DFT results

With DFT (r2SCAN), we obtain for La3AsN [R-3, rhombohedral] a density of 6.13 g/cm³, a cohesive energy of 5.09 eV/atom and a states at Fermi level of 0.64 per eV per atom.